Computed values

Calculations on Co substituting for Ca in cubic CaSiO3 perovskite in Pm-3m (25% Co) with PBEsol+DMFT yield a largest local d moment surviving at long times in the paramagnet of 2.944 μB and a maximum instantaneous local moment of a d shell of 2.953 μB.
Calculations on NbV5 in P-3m1 with DFT-r2SCAN yield an a of 4.307 Å, a length of lattice vector c of 5.266 Å, a mass per unit volume of 6.821 g/cm^3, an average nearest-neighbour interatomic distance of 2.556 Å and a minimum nearest-neighbour distance of 2.522 Å.